DFT results

PBEsol gives the (100) face of In2STe2 (Imm2) (slab thickness = 4.4 Å) a γ_surf of 0.3 J/m2.

HSEsol predicts that the (001) face of Y5AuTe4 (I4/m) (slab thickness = 6.1 Å) (remark: doubtful: it includes the strain energy of another functional's geometry) has a γ_surf of 0.6 J/m2.

PBEsol predicts that the (100) face of Ba2CuO3 (Immm) (slab thickness = 9.4 Å) has a γ_surf of 1.2 J/m2.

EAM (force field) gives the (10-10) face of ordered TaW4.5Mo0.5 (P-3m1) (slab thickness = 7.8 Å) a γ_surf of 2.9 J/m2.

HSE06 predicts that the (001) surface of V4Al5 (I4/mmm) (7.1 Å film) (remark: doubtful: it includes the strain energy of another functional's geometry) has a γ_surf of 1.8 J/m2.

r²SCAN+SOC predicts that the (110) face of MgCu2SiS2Se2 (Fmm2) (slab thickness = 8.3 Å) (remark: doubtful: it includes the strain energy of another functional's geometry) has a γ_surf of 0.8 J/m2.

r²SCAN predicts that the (010) face of Y2PdGa2 (C2/m) (slab thickness = 8.6 Å) has a γ_surf of 1.4 J/m2.

EAM (force field) gives the (10-10) face of TaCo (P6_3/mmc) (slab thickness = 8.6 Å) a γ_surf of 2.0 J/m2.